rev-vdW-DF2 gives Rb2LiSbF6 (space group Fm-3m, No. 225) a volume of 16.0 Å³ per atom.

PBEsol gives InWN2 (space group P63/mmc, No. 194) a volume of 12.1 Å³ per atom.